Simulation summary

compound; space group; system; theory; remark; result
a single Mo adatom on Ru(0001) with Ir in a quarter of its top layer; -; -; transition-state theory on PBEsol with r2SCAN+rVV10's prefactor; "not checked against measurements; the added element's arrangement is assumed"; "jump rate per path along the easiest diffusion direction at 25 °C 26 s⁻¹; jump rate per path along the easiest diffusion direction at 100 °C 4300 s⁻¹; jump rate per path along the easiest diffusion direction at 250 °C 1.5e+06 s⁻¹; jump rate per path along the easiest diffusion direction at 400 °C 3.8e+07 s⁻¹"
a free-standing (110) film of 8 cation layers cut from polar orthorhombic (Pca21) HfO2; -; polar axis c, at +1.5% biaxial strain, bare; HSE06 on r2SCAN+rVV10 geometries; "this method missed its lab check; the k-mesh can miss a band edge"; IP (bulk VBM, average of both sides) 6.92 eV
a-In–Ga–Zn–O with cation ratio In:Ga:Zn = 1:3:6; -; "O atom (of a hydroxyl; neighbours Zn at 1.98 Å (which has 4 O), In at 2.13 Å (5 O); H at 0.970 Å; 0.97 Å from the defect) at an O vacancy holding two H (charge +2; as one H on metal and a hydroxyl; the missing O was bonded to 1 Ga and 3 Zn; nearest metals Ga at 1.8 Å, Zn at 2.1 Å, Zn at 2.3 Å, Zn at 2.8 Å and Zn at 3.3 Å)"; r2SCAN; "not checked against measurements; a learned potential made the glass; the structure isn't a minimum in HSE06; without the cell's charged background, about 0.2 eV higher per unit of positive charge; with the core hole its sign may differ"; "O 1s binding energy shift in the initial-state approximation, relative to the O mean in the pristine film 0.50 eV; ΔEB(O 1s, initial state) with respect to the same site in the defect-free cell 0.94 eV"
NiCp2 adsorbed on bare RuAl(110); -; non-dissociative adsorption, θ = 1.00 nm⁻²; vdW-DF2; "the same calculation in r2SCAN+rVV10 missed its lab check; partly dissociated, with a bond stretched by over 18%"; binding energy to the surface (negative if bound) -1.63 eV
amorphous Si3N4 film surface with NH2 and NH site densities of 4.3 and 4.3 nm⁻², respectively; -; "reaction C6H5S* + H2 → PhSH + H* at a full inhibitor layer of benzenethiol (bound by PhSH + NH2* → C6H5S* + NH3; 3.4 per nm²), at a gas pressure of 10 Pa, in a 1.16 nm² simulation cell"; transition-state theory on rev-vdW-DF2//r2SCAN+rVV10; "r2SCAN+rVV10 missed its lab check on layers' densities and losses; its edge-sharing tetrahedra may be unusually reactive; one patch of a glass that a learned potential made; the slab has a lower form"; "activation energy for reaction out of the adsorbed state from the Arrhenius equation at 250 °C 2.08 eV; common logarithm of the forward reaction rate coefficient (per second, from the adsorbed state) at 250 °C -9.6; common logarithm of the rate coefficient for the reverse process (per second) at 250 °C -4.4; Ea for desorption of the gaseous product (Arrhenius, 250 °C) 0.58 eV; log10 of the desorption rate constant of the gaseous product in s⁻¹ at 250 °C 11.2; decadic logarithm of the reaction probability per incident molecule at 250 °C -22.4"
Al/Ir-terminated IrAl(110) with one outermost Al atom replaced by Cl; -; chlorine relaxes away from the ideal site; r2SCAN+rVV10 on rescaled rev-vdW-DF2 geometries; the same calculation in rev-vdW-DF2 missed its lab check on pure metals; "substitution energy of Cl for Al (Cl referenced to gas-phase HCl minus ½ H2, Al to solid Al) 2.04 eV; impurity segregation energy, E(this site) − E(same site type 4.4 Å deep) -5.85 eV"
the gas-phase ion-pair formation e⁻ + MoCl3(NH2) → MoCl2(NH2)⁺ + Cl⁻ + e⁻; -; -; B2GP-PLYP-D3(BJ)//ωB97X-D3(BJ); not checked against measurements; thermochemical threshold at 0 K 8.12 eV
orthorhombic YF3; Pnma; Sn on Y's site; HSE06; "the carriers may be the host's own; a charge may not be stable; the host's gap may be too narrow; this method missed its lab check"; "(-2/-1) CTL above the VBM 9.19 eV; (-2/-1) CTL below the CBM 1.08 eV; (-3/-2) CTL above the VBM 9.59 eV; (-3/-2) CTL below the CBM 0.67 eV"
an N dangling bond (backed by three Ga) near the interface of Si3N4 on the polar faces of GaN; -; 0.8 Å into the GaN from interface 2, the N face, (000-1), of GaN against Si3N4, total charge 0, reaction: N• + H2 → N-H + H; r2SCAN+rVV10; "one path at one site in one model; the released atom ends up bonded, not free; not checked against measurements"; "ETS − E(DB⁰) − E(H2, gas) 0.46 eV; reaction energy referenced to isolated reactants, with the products fully separated -0.21 eV"
Sr3Hf2O7 (Ruddlesden-Popper); -; orthorhombic Cmc2_1, stress-free, axes of the undistorted Ruddlesden-Popper cell, a ≤ b; PBEsol on r2SCAN+rVV10 geometries; not checked against measurements; "avg. O Born effective charge (BEC, aa component) -2.65 e; average Born effective charge of O along the b axis -2.65 e; mean cc component of the Born effective charge tensor of O -2.61 e"
amorphous InGaZnO4 of low density (5.24 g/cm³); -; "Ga atom (bonded to 4 O; 3.48 Å from the defect) at interstitial H (charge +1; as a hydroxyl; nearest metals Zn at 2.4 Å, Zn at 2.5 Å, In at 2.7 Å, Ga at 3.5 Å and In at 3.6 Å)"; r2SCAN; "not checked against measurements; a learned potential made the glass; without the cell's charged background, about 0.2 eV higher per unit of positive charge; with the core hole its sign may differ"; "Ga 1s binding energy shift in the initial-state approximation, relative to the Ga mean in the pristine film 0.15 eV; ΔEB(Ga 1s, initial state) with respect to the same site in the defect-free cell 0.09 eV"
amorphous SiO2 with 4.1 OH per nm²; -; "C atom (in a molecule with no bond to the surface; bonded to 3 H and N; one of 8 alike) of intact adsorbed Mo(NMe2)4, coverage 0.69 per nm²"; PBEsol ΔSCF on r2SCAN+rVV10 geometries; "its lab check passed, but had no case like this; one small patch, and a learned potential made the glass; the surface is metastable, as it has a lower form; at best metastable, as a reacted form is lower"; C 1s core-electron binding energy (CEBE) from the adsorbate-free substrate's vacuum level on a scale anchored to one measured line 290.78 eV
hydroxylated monoclinic ZrO2 (-111) surface with a bridging OH density of 4.5 nm⁻²; -; "reaction [C2H5O]* + Ru(EtCp)2 → EtCp* + [C2H5O]Ru(EtCp) (Ru(EtCp)2 = bis(ethylcyclopentadienyl)ruthenium) at a full inhibitor layer of ethanol (bound by EtOH + OH* → C2H5O* + H2O; 4.5 per nm²), less one molecule per cell,, in-plane cell area 1.33 nm²"; r2SCAN+rVV10; "not checked against measurements; the separated products may be too high"; ΔE_rxn (separated reactants → separated products) 2.99 eV
(2×1)-reconstructed Si(100) surface with each dimer capped by one OH and one H and all OH on the same side of the row; -; "band of the rock of CH3 bonded to Si (mixed with the antisymmetric Si-C stretch of CH3 bonded to Si; the 2nd highest in wavenumber of 3 such; 2 modes per cell) at the reacting site after the step O-H* + SiMe3(NMe2) → O-SiMe3* + HNMe2, 1.2 nm² per periodic cell"; r2SCAN+rVV10; "not checked against measurements; this method's intensities are noisy on Si and Ge, and weak ones by twofold or more; the product may have lower forms"; out-of-plane IR intensity per cell 1.9 km/mol
B4 ZnO; -; zinc-site vacancy (V_Zn), total spin moment of 3 μB in the +1 charge state and 2 μB in the 0 charge state; r2SCAN; "one charge would lose its carrier to a band; depends on the cell's size; such values missed their lab check"; "Franck–Condon shift dFC in charge state +1, from the geometry of charge state 0 0.22 eV; mean number of phonons emitted (Huang–Rhys factor) on relaxing in charge state +1 from the charge 0 geometry 3.7; effective phonon energy at charge +1, +1/0 configuration coordinate 21 meV; Franck–Condon shift dFC in charge state 0, from the geometry of charge state +1 0.23 eV; mean number of phonons emitted (Huang–Rhys factor) on relaxing in charge state 0 from the charge +1 geometry 3.7; effective phonon energy at charge 0, +1/0 configuration coordinate 24 meV"
CH2C* -> CHC* + H* on IrSi(011) with Si termination, in the b < a < c setting; -; -; harmonic transition-state theory on optB88-vdW//rev-vdW-DF2; the same calculation in rev-vdW-DF2 missed its lab check on barriers; "decadic logarithm of the forward rate coefficient in s⁻¹ at 200 °C 1.5; decadic logarithm of the forward rate coefficient in s⁻¹ at 300 °C 3.5; decadic logarithm of the forward rate coefficient in s⁻¹ at 400 °C 5.0; log10 of the backward rate constant in site⁻¹ s⁻¹ at 300 °C and unit coverages 7.2"
clean tungsten (110) surface; -; "reaction Ru(EtCp)2 → C14H17Ru* + H* (by C-H scission; Ru(EtCp)2 = bis(ethylcyclopentadienyl)ruthenium) at a full inhibitor layer of pyridine (bound by pyridine → C5H4N* + ½ H2; 4.7 per nm²), less one molecule per cell,, at a gas pressure of 10 Pa, in a 1.48 nm² simulation cell"; transition-state theory on optB88-vdW//r2SCAN+rVV10; "not checked against measurements; assumes that the H is carried off; the inhibitors move aside, over an unknown barrier; with estimated vibrations"; "log10 of net reaction events per site per second at 150 °C, disregarding competing reactions -1.8; log10 of net reaction events per site per second at 250 °C, disregarding competing reactions -1.8; log10 of net reaction events per site per second at 350 °C, disregarding competing reactions -1.8"
additional O adatom on Mo(110) already carrying 6.8 O atoms/nm²; -; slab cell with a surface area of 1.75 nm²; r2SCAN+rVV10//rev-vdW-DF2; the same calculation in rev-vdW-DF2 missed its lab check on clean surfaces; formation energy relative to H2O(g) and H2(g) -1.53 eV
clean AlN(10-10) surface; -; "surface N atom (bonded to 2 Al, and to C of the adsorbate; 0.1 Å above the adsorbate-free surface's top heavy atom) beside reacted CF2 (split into CF (on Al and N) and F (on Al)), adsorption density 1.08 nm⁻²"; r2SCAN ΔSCF on r2SCAN+rVV10 geometries; "its lab check passed, but had no case like this; other products may be lower"; "N 1s core-electron binding energy (CEBE) from the adsorbate-free substrate's vacuum level on a scale anchored to one measured line 402.61 eV; EB(N 1s) − EB(substrate N 1s) 1.50 eV; initial-state contribution to the substrate-referenced nitrogen 1s binding-energy shift 1.01 eV; final-state term of ΔEB(N 1s) relative to the substrate peak 0.49 eV"
wurtzite AlN alloyed with Sc at 33.3% of cation sites, where Sc-containing and Sc-free basal cation planes alternate; -; monodomain state, Al32Sc16N48 cell at its equilibrium lattice parameters; r2SCAN+rVV10; -; "second-order elastic constant C11 311 GPa; second-order elastic constant C12 136 GPa; second-order elastic constant C13 132 GPa; second-order elastic constant C33 239 GPa; second-order elastic constant C44 90 GPa"
cleavage of the Si–N bond in the silicon nitride model cluster Si(OH)3-N(SiH3)2 by aqueous HF2⁻ in the presence of NH4⁺; -; 3 additional explicit water molecules, 1 M preassociated etchant, associative pathway; ωB97M-V/SMD//B3LYP-D4; this method missed its lab check; "ΔE_elec of the reactant complex vs. separated reactants -46.9 kJ mol⁻¹; electronic energy of TS1 (Si–F bond formation and H transfer) relative to the separated reactants -15.2 kJ mol⁻¹; first-intermediate (adduct) electronic energy relative to the free reactants -43.7 kJ mol⁻¹; electronic energy of the second transition state (hydrogen transfer) with respect to the isolated reactants -9.2 kJ mol⁻¹; ΔEel(separated reactants → adduct IM2) -57.4 kJ mol⁻¹; relative electronic energy of TS3 (Si-N scission, separated reactants set to zero) -55.5 kJ mol⁻¹"
*BBB → *B2 + *B on C54-TiSi2(111) (Si-terminated); -; -; rev-vdW-DF2; "this method missed its lab check; the surface itself rearranges; only an estimate, as no saddle converged"; activation energy (Ea) relative to the adsorbed reactant state 0.66 eV
zinc-blende ZnS; -; sulfur-site vacancy (V_S), lowest-energy configuration for each charge state; DD-r2SCAN; not checked against measurements; "algebraically smallest eigenvalue of Pij, the elastic dipole tensor, in the 0 charge state (positive if the crystal expands) -11.6 eV; median of the three elastic dipole tensor eigenvalues for the defect with charge 0 (positive when the crystal tends to expand) -11.6 eV; largest principal value of the elastic dipole tensor in charge state 0 (positive for lattice expansion) -5.3 eV"
Si28B6P4O75 glass (a borophosphosilicate with Si, B and P in the atomic proportions 14:3:2); -; reaction B-O + HCl → B-Cl + H-O of one molecule with one B-O bond, breaking one 1.35 Å bond picked to give a low-energy product, where the target B has 3 bonds to O and the outgoing O has 1 to B and 1 to Si, meeting at 134°; r2SCAN+rVV10; "barely checked against measurements; the glass is a bond-switching model; probably about 0.2 eV too low, to judge by coupled cluster on molecules; the attacked bond doesn't fully break"; "transition state energy ETS (referenced to the free gas and pristine glass) 0.74 eV; Ea (from the molecule's lowest state next to the bond) 0.80 eV"